Computed values

Compound	Case	Functional	Remark	Result
tetragonal (P42/nmc) Hf0.75Zr0.25O2 with Ga on 6.25% of the cation sites and compensating vacancies on 1.56% of the O sites	stress-free, one quasi-random Hf23Zr7Ga2O63 cell	r2SCAN+rVV10	the tetragonal cell is distorted, and is tetragonal only on average; the cell is held, and may deform if free	effective polar phonon frequency 192 cm-1
tetragonal polymorph of HfO<sub>2</sub> (P42/nmc) with 6.25% of its cation sites taken by Si and 6.25% by Ce	fully relaxed, single Hf<sub>28</sub>Si<sub>2</sub>Ce<sub>2</sub>O<sub>64</sub> SQS	r2SCAN+rVV10	the tetragonal cell is distorted, and is tetragonal only on average; the cell is held, and may deform if free	effective polar phonon frequency 207 cm-1
wurtzite AlN with Sb on 33.3% of the cation sites	stress-free, one quasi-random Al32Sb16N48 cell	r2SCAN+rVV10	the gap is narrow, which makes responses unsure	effective polar phonon frequency (perpendicular to c) 350 cm-1; effective polar phonon frequency (along c) 323 cm-1
t-phase (P42/nmc) HfO<sub>2</sub> with 12.5% Ce substitution on the cation sublattice in a clustered, adjacent-site configuration	Hf<sub>28</sub>Ce<sub>4</sub>O<sub>64</sub> supercell, zero stress	r2SCAN+rVV10	the tetragonal cell is distorted, and is tetragonal only on average; the cell is held, and may deform if free	effective polar phonon frequency 161 cm-1
Yb-doped tetragonal (P42/nmc) HfO<sub>2</sub> with Yb on 12.5% of cation sites and compensating vacancies on 3.12% of O sites	fully relaxed, single Hf<sub>28</sub>Yb<sub>4</sub>O<sub>62</sub> SQS	r2SCAN+rVV10	the tetragonal cell is distorted, and is tetragonal only on average; the cell is held, and may deform if free; the atoms moved further after the cell was relaxed, which leaves some stress; nearer to cubic than to tetragonal	effective polar phonon frequency 266 cm-1
tetragonal (P42/nmc) Hf0.5Zr0.5O2 with Al on 6.25% of the cation sites, Sc on 6.25% of the cation sites and compensating vacancies on 3.12% of the O sites	stress-free, one quasi-random Hf14Zr14Al2Sc2O62 cell	r2SCAN+rVV10	the tetragonal cell is distorted, and is tetragonal only on average; the cell is held, and may deform if free	effective polar phonon frequency 216 cm-1